Within PBEsol, ZrNbN2 [Pmmn] is found to have a ΔHf of -1.59 eV per atom.
NbZrMo4 [F-43m] was studied in r2SCAN, where its ΔHf equals -0.03 eV per atom.